DFT results

Task: estimate the PBEsol + Landauer transport result for MoSi2 (C11b structure) with Mo replaced by Zn at the (112)[1-10] STGB (number of solute atoms per unit GB area = 4.89 nm⁻²) (remark: the same calculation in r2SCAN missed its lab check on pure metals' clean boundaries; the solute changed the boundary's structure; the functionals differ widely on the added resistance; may not be converged; sensitive to the cell, as the crystal has few channels).
Answer: specific resistance added to the clean boundary's -5.5 fΩ m², specific resistance 8.19 fΩ m², mean electron reflection probability 54.2 % and Landauer conductance per area 0.06618 ×10¹⁵ S/m²

Q: What does rev-vdW-DF2 give for the cyclic adsorbate cyclo[CHCHCHCHCHCHCHCH] on a Cu(111) slab?
A: The zero-point energy change on adsorption is 0.01 eV, the net Bader charge on the adsorbate is -0.53 e, the work function change on adsorption (one adsorbate per 0.9 nm²) is -0.86 eV and the highest harmonic wavenumber of the adsorbate is 3041 cm-1.

Task: estimate the scalar-relativistic PBE0 result for an isolated neutral Ca–Te atom pair (lowest-energy electronic solution found, vs. two non-interacting atoms) (remark: not checked against measurements).
Answer: interaction energy (1.2 Å apart) 84.11 eV, interaction energy (1.3 Å apart) 57.47 eV, interaction energy (1.4 Å apart) 39.43 eV, interaction energy (1.5 Å apart) 27.13 eV, interaction energy (1.6 Å apart) 18.67 eV and interaction energy (1.8 Å apart) 7.882 eV

Q: What does transition-state theory on rev-vdW-DF2//r²SCAN+rVV10 give for RuO4 adsorbed on a full inhibitor layer of isopropanol (bound by iPrOH → C3H7O* + ½ H2; 3.8 per nm²) on bare Ru(0001) (1.57 nm² cell, gas at 10 Pa) (remark: not checked against measurements; the inhibitors move aside, over an unknown barrier; with estimated vibrations)?
A: The log10 of the equilibrium fractional coverage by the intact molecule, ignoring reactions (250 °C) is 0.0.

Q: What does DD-PBE0 on HSE06 geometries give for the C_{O}–V_{O} center in beta-gallium sesquioxide (q = +1, S = 1/2, at the O site with 3 Ga neighbors (avg. 1.91 Å) and the O site with 4 Ga neighbors (avg. 2.01 Å), approximately Cs symmetry) (remark: this charge is never the stable one)?
A: The net spin on all the C atoms is 0.83 electrons, the net spin on all the Ga atoms is 0.03 electrons and the net spin on all the O atoms is 0.13 electrons.

Task: estimate the LAK on r²SCAN geometries result for H-doped ZnO (P63mc, 6.25% of O sites substituted, 2.6×10²¹ cm⁻³) (ordered neutral dopants, r2SCAN lattice parameters of the pristine host, site symmetry 3m, spin-orbit coupling neglected) (remark: the same calculation in HSE06 missed its lab check; another form is close in energy, and other methods may prefer it).
Answer: calculated change in the band gap on doping (between the host-like band edges) 0.415 eV

Q: What does r²SCAN-D4/SMD//B3LYP-D4 give for the aqueous scission of the silicon–oxygen bond in SiF3-OSi(OH)2F (a molecular model for SiO2) by HF in the presence of H3O⁺ (3 additional explicit water molecules, 1 M preassociated etchant, associative pathway) (remark: this method missed its lab check)?
A: The Gibbs energy of the product complex relative to the separated reactants (25 °C) is 29.6 kJ/mol.

Q: What does r²SCAN+rVV10 give for HfCp(NMe2)3 adsorbed on bare Si(100), with buckled dimers (p(2×2)) (molecular adsorbate, areal density 0.85 nm⁻²) (remark: partly dissociated, with a bond stretched by over 18%)?
A: The deformation energy of the surface is 1.03 eV, the deformation energy of the adsorbate is 3.38 eV, the interaction energy of the deformed adsorbate and surface is -7.62 eV and the nonlocal dispersion term of the adsorption energy is -0.92 eV.

Q: What does RPBE//rev-vdW-DF2 give for SiF2N(CH3)2(a) → SiFN(CH3)2(a) + F(a) on the Si-terminated (10-12) face of NbSi2?
A: The activation barrier from the adsorbed reactant is 1.16 eV.

Task: estimate the RPBE on r²SCAN geometries result for the Ag_{Ti} defect in cubic titanium(IV) carbide [Fm-3m] (remark: not checked against measurements).
Answer: solution energy (against bulk Ag and bulk Ti) 7.37 eV

Task: estimate the r²SCAN result for a vacancy of Hf in monoclinic HfO2 [P21/c] (net spin 1 μB at charge -1 and 0 μB at charge -2, in a metastable form at charge -1) (remark: one charge is never the lowest (negative U); the host also self-traps holes; such energies were too low in their lab check).
Answer: vertical photoionization energy (hole release from charge -1) 2.68 eV

Task: estimate the ωB97M-V/SMD//B3LYP-D4 with no outer waters result for aqueous [NiF(OH)(H2O)4] (octahedral, triplet).
Answer: intrinsic atomic orbital charge on Ni 1.40 e, intrinsic atomic orbital charge on the F ligand -0.86 e, mean intrinsic atomic orbital charge per water ligand 0.07 e, intrinsic atomic orbital charge on the hydroxide ligand -0.83 e, intrinsic atomic orbital charge on the most positive H 0.427 e and spin population on Ni 1.79

Task: estimate the HSE06 ΔSCF on r²SCAN+rVV10 geometries result for a surface O atom (bonded to Mo of the adsorbate; 2.7 Å above the adsorbate-free surface's top heavy atom) beside the adsorbed product of the step MoO2Cl* → MoO2* + Cl* (earlier: MoO2Cl2 dissociates at its bond to Cl) on adsorbate-free wurtzite-type ZnO(10-10) (adsorbate coverage of 0.75 per nm²) (remark: its lab check passed, but had no case like this; the product may have lower forms).
Answer: core-level O 1s binding energy (from the vacuum level of the adsorbate-free surface, calibrated to one measured line) 535.60 eV and core-level O 1s binding-energy shift (relative to the substrate's own line) 0.23 eV

Q: What does ωB97M-V//r²SCAN+rVV10 give for the reaction O-H* + O-SiH2I* → (O)2SiH2* + HI (later ligand exchange; following O-H* + SiH2I2 → O-SiH2I* + HI; the grafted Si is bonded to one O of the surface) on OH-terminated amorphous SiO2 (4.1 OH/nm²) (1.45 nm² surface cell) (remark: r2SCAN+rVV10 missed its lab check on barriers; one patch of a glass that a learned potential made)?
A: The activation barrier is 0.82 eV and the reverse barrier (from the adsorbed products) is 0.93 eV.

Task: estimate the r²SCAN result for a free-standing 0.95 nm diameter [110] nanowire of PtAl [P213] (34 atoms per repeat, as Al17Pt17).
Answer: share of the bulk's bonds lost in the ideal cut (bonds of up to 3.12 Å) 28 % and share of undercoordinated atoms in the ideal cut 82 %

Task: estimate the rev-vdW-DF2 result for SiI3CH2CHCH2(a) → SiI2CH2CHCH2(a) + I(a) on the Si-terminated (111) face of NiSi2 (remark: not checked against measurements).
Answer: reaction energy (each species adsorbed separately) -1.18 eV

Q: What does optB88-vdW//rev-vdW-DF2 give for the OH/TiSi2(021) adsorption system (C49 phase, Si outermost layer, axes ordered a < c < b) (remark: the same calculation in rev-vdW-DF2 missed its lab check)?
A: The formation energy (against H2O(g) and H2(g)) is -1.37 eV.

Q: What does transition-state theory on r²SCAN+rVV10 give for the reaction MoO2Cl2 → MoO2Cl2* (between the inhibitors) at a full inhibitor layer of butanoic acid (bound by nPrCOOH → C4H7O* + O* + ½ H2; 3.9 per nm²) on bare Mo(110) (1.54 nm² cell, gas at 10 Pa) (remark: not checked against measurements; a lower path may exist; from a constrained structure, not a true saddle; the inhibitors move aside, over an unknown barrier; the top may be a constrained point on the way into the layer; with estimated vibrations)?
A: The log10 of the net rate per site in s⁻¹, ignoring competing reactions (250 °C) is 1.5, the log10 of the net rate per site in s⁻¹, ignoring competing reactions (400 °C) is 1.1 and the log10 of the net rate per site in s⁻¹, ignoring competing reactions (550 °C) is 0.4.

Task: estimate the a collision-limit estimate on ωB97M-V//PBE0-D3(BJ) result for the gas-phase reaction [Lu(OMe)3]2 → 2 Lu(OMe)3 (remark: not checked against measurements).
Answer: log10 of an upper bound on the high-pressure rate constant in s⁻¹ (200 °C) -9.4, log10 of an upper bound on the high-pressure rate constant in s⁻¹ (300 °C) -4.0 and log10 of an upper bound on the high-pressure rate constant in s⁻¹ (400 °C) -0.2

Q: What does HISS give for a peroxide-type STH defect (q = +2) in a-InGaZnO (In/Ga/Zn = 2/1/3) (on atoms near (within a few Å of) an O site of the highest valence state, which started with Zn bonds of 1.88, 1.91, 1.93 and 1.99 Å) (remark: a learned potential made the glass; not checked against measurements, and a related check on crystals missed; one site in one model)?
A: The transition level below conduction band (+2/0) is 1.82 eV and the transition level above valence band (+2/0) is 1.18 eV.

Q: What does CCSD(T)//PBE0-D3(BJ) give for the gas-phase reaction Al(CH3)I2 → AlI2 + CH3 (remark: not checked against measurements)?
A: The reaction enthalpy at 298 K is 332.5 kJ/mol.

Task: estimate the optB88-vdW//rev-vdW-DF2 result for Al(CH3)3 adsorbed on the CH2CHCH2-precovered (3.2 nm⁻²), Al/Ni-terminated NiAl(110) surface (surface cell area 0.94 nm²) (remark: the same calculation in rev-vdW-DF2 missed its lab check on clean surfaces; it binds differently on the clean surface).
Answer: change in adsorption energy from the clean surface (positive if weaker) 0.25 eV

Q: What does PBEsol ΔSCF on r²SCAN+rVV10 geometries give for an O atom (bonded to H and C; donating an H bond to O) of intact adsorbed acetic acid on amorphous Al2O3 surface at a coverage of 7.2 OH per nm² (adsorbate coverage of 0.90 per nm²) (remark: one small patch, and a learned potential made the glass; the surface is metastable, as it has a lower form)?
A: The core-level O 1s binding energy (from the vacuum level of the adsorbate-free surface, calibrated to one measured line) is 539.05 eV and the core-level O 1s binding-energy shift (relative to the substrate's own line) is 3.00 eV.

Task: estimate the PBEsol result for hexagonal intermetallic WRh3 [P6_3/mmc] (relaxed using the r2SCAN functional).
Answer: mean Fermi velocity 4.11 ×10⁵ m/s